Calculated properties

Q: What does r²SCAN with semicore states give for an O atom (bonded to 1 In, 1 Ga and 2 Zn at 1.97 to 2.21 Å) in amorphous InGaZnO4 (defect-free, quenched sample 6) (remark: such values missed their lab check; a learned potential made the glass)?
A: The C_Q (e²qQ/h) of ¹⁷O is 1.45 MHz.

Task: estimate the transition-state theory on HSE06-D3(BJ)//r²SCAN+rVV10 result for the reaction Ru(CO)3(tmm·H)* + H2 → RuH(CO)3(tmm·H)* + H* (with that H on an atom that held the fragment) on β-Si3N4(0001) with 6.0 OH and 6.0 NH per nm², carrying the product of O-H* + Ru(tmm)(CO)3 → O-Ru(CO)3(tmm·H)* (1.50 nm² cell, gas at 10 Pa) (remark: not checked against measurements; the product can fall back, so it assumes a further step that takes 1 s; the slab has a lower form; with estimated vibrations).
Answer: log10(r_net / s⁻¹) per site at 150 °C, competing reactions neglected -7.8, log10(r_net / s⁻¹) per site at 250 °C, competing reactions neglected -7.9, log10(r_net / s⁻¹) per site at 350 °C, competing reactions neglected -8.0 and log10(r_net / s⁻¹) per site at 450 °C, competing reactions neglected -8.1

Task: estimate the CCSD(T)//ωB97X-D3(BJ) result for the gas-phase dissociative ionization e⁻ + RuMeCl2 → RuMeCl + Cl⁺ + 2 e⁻ (remark: not checked against measurements; a ground state's spin is unsure).
Answer: thermodynamic threshold energy at 0 K 16.52 eV

Task: estimate the LAK on r²SCAN geometries result for an O atom (bonded to 3 In and 1 Zn; to 2 In and 2 Zn without the defect; 3.19 Å from the defect) at interstitial H (charge -1; as a hydroxyl; nearest metals Zn at 2.4 Å, Zn at 2.4 Å, In at 2.6 Å, In at 2.7 Å and In at 2.9 Å) in amorphous In-Ga-Zn oxide (In:Ga:Zn = 3:1:2) (remark: such values missed their lab check; a learned potential made the glass; the structure isn't a minimum in HSE06; it may ionize in a larger cell; metals trap two of the electrons, and in HSE06 such forms are almost never as stable as charge +1; includes a lasting rearrangement of the glass).
Answer: C_Q (e²qQ/h) of ¹⁷O 2.05 MHz

Task: estimate the r²SCAN-D4//ωB97X-D3(BJ) result for gaseous CF3CF2CHF2 (name: 1,1,1,2,2,3,3-heptafluoropropane) (remark: not checked against measurements; the ion is at best metastable).
Answer: EA (adiabatic, highly elongated anion geometry) 0.06 eV and VDE at the anion's greatly elongated equilibrium geometry 3.16 eV

Q: What does r²SCAN+rVV10 give for HCl adsorbed on bare RuAl(110) (coverage 1.00 per nm², reacted: split into Cl (on Al and Ru) and H (on Ru), 1 Cl-H bond opened) (remark: this method missed its lab check; other products may be lower)?
A: The E_ads for reactive adsorption from the gas phase (negative if exothermic) is -2.37 eV.

Q: What does one-shot HSE06 on r²SCAN+rVV10 orbitals and geometries give for a free-standing (01-11) film of 6 cation layers cut from hexagonal (P-3m1) La2O3 (2×1 slab supercell, top and bottom each binding 3 H₂O per 55 Å² cell, (hkl) in the 3.9 × 3.9 × 6.1 Å setting) (remark: not checked against measurements)?
A: The energy relative to the bulk hexagonal (P-3m1) phase and free H2O at 0 K is -102.6 meV per cation.

Q: What does r²SCAN + Landauer transport give for the contact between two (001) faces of C54-phase TiSi₂ with 3.4 interfacial carbon atoms per square nanometer (layers listed bottom to top, close-packed rows aligned, a < b < c setting) (remark: this method missed its lab check on sharp joins of pure metals; an idealized interface)?
A: The RA product is 1.42 fΩ m², the 1 − T̄ (T̄ = mean electron transmission probability) is 43.3 % and the Landauer–Büttiker conductance per unit area is 0.3055 ×10¹⁵ S/m².

Task: estimate the PBE0-D3(BJ)//ωB97X-D3(BJ) result for the reactant complex of the gas-phase ligand exchange Nb((CH3)3CN)(N(CH3)2)3 + Al(CH3)3 → Nb((CH3)3CN)(N(CH3)2)2(CH3) + Al(N(CH3)2)(CH3)2 (spin singlet) (remark: not checked against measurements).
Answer: enthalpy relative to the separated reactants at 298 K -101.1 kJ/mol

Task: estimate the RPBE result for a single Al adatom on the Y-terminated (100) surface of C15-Al₂Y (without reconstruction, thermodynamically most stable termination) (remark: not checked against measurements; this ideal face wouldn't be stable in equilibrium).
Answer: effective formation energy (stoichiometric bulk reference, 300 °C) 0.16 eV

Q: What does r²SCAN+rVV10 give for In_3/θ-TaN(0001)-Ta (clean surface, Ta-terminated) (putative global minimum, unreacted with the surface) (remark: this method missed its lab check; the program warned about an electronic state; the slab's magnetism may be an artefact)?
A: The per-atom dissociation energy of the supported cluster into isolated adatoms is 0.20 eV, the adatom detachment energy (one atom, final state an isolated adatom) is 0.48 eV and the per-atom atomisation energy of the adsorbed cluster into gas-phase atoms, leaving the clean slab is 3.68 eV.

Task: estimate the ωB97M-V//r²SCAN+rVV10 result for Ge2H6 adsorbed on Si₀.₅Ge₀.₅(100)-2×1 surface with one chlorine atom bonded to each end of every dimer (1.22 nm² supercell) (remark: not checked against measurements; a lower, reacted state exists; one random arrangement of the alloy).
Answer: adsorption energy of the intact molecule, negative when bound -0.29 eV

Task: estimate the ωB97M-V//ωB97X-D3(BJ) result for gaseous GeCl2(OSiH3) (name: dichloro(siloxo)germanium) (remark: not checked against measurements).
Answer: first adiabatic ionization energy 8.09 eV

Q: What does rev-vdW-DF2 give for a single O-for-Rh substitution 0.2 Å under the mixed Al–Rh termination of RhAl(110) (oxygen relaxes away from the ideal site) (remark: this method missed its lab check on pure metals; metastable, as the impurity lies lower away from the site)?
A: The E_sub (O from H₂O(g) − H₂(g), Rh to Rh(s)) is 1.53 eV.

Task: estimate the HSE06+D3(BJ) result for a dangling bond on twofold Al-coordinated O with H added near the interface between amorphous Al₂O₃ and a MoS₂ monolayer (within non-crystalline Al₂O₃, 0.9 Å from interface no. 2) (remark: one site in one model; a lower structure may be missing; not checked against measurements).
Answer: binding energy (positive if bound) relative to interstitial H 6.5 Å into the amorphous Al2O3 (Fermi level at the VBM of monolayer MoS2) 0.60 eV, binding energy (positive if bound) relative to interstitial H 6.5 Å into the amorphous Al2O3 (Fermi level at mid-gap of monolayer MoS2) 0.60 eV and binding energy (positive if bound) relative to interstitial H 6.5 Å into the amorphous Al2O3 (Fermi level at the CBM of monolayer MoS2) 0.60 eV

Q: What does scalar-relativistic r²SCAN give for an isolated pair of neutral He and Kr atoms (lowest electronic state found, relative to the separate atoms) (remark: this method missed its lab check on noble gases' repulsion below 80 eV)?
A: The interaction energy at a separation of 1.3 Å is 10.23 eV, the interaction energy at a separation of 1.4 Å is 7.487 eV, the interaction energy at a separation of 1.5 Å is 5.438 eV, the interaction energy at a separation of 1.6 Å is 3.922 eV, the interaction energy at a separation of 1.8 Å is 2.003 eV and the interaction energy at a separation of 2 Å is 1.002 eV.

Q: What does r2SCAN give for the Shockley partial of 30° character in gallium monoarsenide [F-43m] (Burgers vector 1/6⟨112⟩, line along ⟨110⟩, glide plane (111), core structure: glide set, with its core atoms paired along the line, dipole array with cores 19 Å apart) (remark: not checked against measurements)?
A: The average dislocation core energy of the As-core and Ga-core dislocations, core cutoff radius b is 0.140 eV/Å, the total energy per unit length of dislocation line, E_core + Eel + ESF, As/Ga core average is 0.401 eV/Å, the prelogarithmic factor Kb²/4π is 0.131 eV/Å and the average excess volume per unit length of the As-core and Ga-core dislocations is 1.7 Å³/Å.

Q: What does r2SCAN give for an In atom (with a share of the trapped electrons; neighbours O at 2.13, 2.16 and 2.19 Å; nearest metal In at 3.18 Å; 2.95 Å from the defect) at interstitial H (charge -1; as a hydroxyl; nearest metals In at 2.9 Å, In at 2.9 Å, In at 2.9 Å, In at 3.0 Å and In at 3.0 Å) in In₂O₃ in the amorphous phase (remark: a learned potential made the glass; it may ionize in a larger cell; metals trap two of the electrons, and in HSE06 such forms are almost never as stable as charge +1; includes a lasting rearrangement of the glass)?
A: The change in atomic-sphere s occupancy Δns (same atom, with the defect minus without) is 0.15.

Q: What does PBEsol ΔSCF on r²SCAN+rVV10 geometries give for a C atom (bonded to 2 H, C and Zn, and to Hf of the surface) of intact adsorbed ZnEt2 on hydroxylated monoclinic HfO₂(-111) surface (2.3 terminal OH/nm², 2.3 bridging OH/nm²) (θ = 0.76 nm⁻²) (remark: not checked against measurements)?
A: The core-level C 1s binding-energy shift (relative to C bonded to 2 H, C and Zn in gaseous ZnEt2) is -0.80 eV.

Task: estimate the HSE06 result for an N vacancy near the interface of pseudomorphic Al₀.₂₅Ga₀.₇₅N on GaN(0001) (6.2 Å deep in GaN from interface 2, the N-polar (000-1) face of GaN in contact with Al₀.₂₅Ga₀.₇₅N, 4-fold Ga coordinated) (remark: one site in one model; this method missed its lab check).
Answer: ET,vert(0→-1) − EV(GaN) 3.82 eV, E_relax after vertical transition (0 → -1) 0.64 eV, ET,vert(-1→0) − EV(GaN) 2.42 eV, E_relax after vertical transition (-1 → 0) 0.76 eV and mass-weighted displacement ΔQ between charge states 0 and -1 3.0 amu^½ Å

Task: estimate the HSE06 ΔSCF on r²SCAN+rVV10 geometries result for a C atom (in a molecule with no bond to the surface; bonded to 3 H and C; C-C 1.52 Å; one of 2 alike) of intact adsorbed Zr(NEtMe)4 on amorphous SiO₂ surface at a coverage of 4.1 OH per nm² (θ = 0.69 nm⁻²) (remark: its lab check passed, but had no case like this; one small patch, and a learned potential made the glass; the surface is metastable, as it has a lower form; at best metastable, as a reacted form is lower).
Answer: EB(C 1s) (adsorbate-free surface E_vac = 0, calibrated to one experimental line) 290.12 eV

Task: estimate the optB88-vdW on rev-vdW-DF2 geometries result for an ordered monolayer of the sulfonic acid C18H38O3S (R-SO3H → RSO3* + ½ H2, R = octadecyl) on bare Ru(0001) (4.54 molecules per nm², 2 per cell) (remark: not checked against measurements; noisy by about 0.05 eV).
Answer: work function of the surface without the monolayer 5.31 eV

Task: estimate the DLPNO-CCSD(T)/CBS//B3LYP-D4 plus ωB97M-V/SMD solvation result for Si–N bond cleavage by HF together with H₃O⁺ in the silicon nitride cluster model SiH(OH)₂-NHSiH₃ in aqueous solution (associative mechanism, 3 additional explicit waters, preformed etchant complex at 1 mol/L) (remark: this method missed its lab check).
Answer: G(reactant complex) − G(separated reactants) at 25 °C 22.7 kJ/mol, relative Gibbs energy of TS1 (Si-F bond forming and H transfer, 25 °C, separated reactants taken as zero) 27.8 kJ/mol, free energy ΔG of the reaction intermediate referenced to infinitely separated reactants (adduct, 25 °C) -28.2 kJ/mol, Gibbs free energy of TS2 (Si–N bond cleavage) relative to the separated reactants at 25 °C -21.7 kJ/mol and product-complex free energy at 25 °C, referenced to the free reactants -72.3 kJ/mol

Task: estimate the HSE06 result for a P vacancy (V(P)) in zinc-blende indium monophosphide (charge +2, spin 1/2, about C3v symmetry, nucleus: P with 4 In at 2.55 to 2.56 Å, 6.27 Å from the atom with the most spin, mean of 6 alike) (remark: this charge is never the stable one; the isotropic part lacks core polarization).
Answer: ³¹P Fermi contact hyperfine constant 11.7 MHz and b(³¹P) (A∥ = a + 2b) 1.02 MHz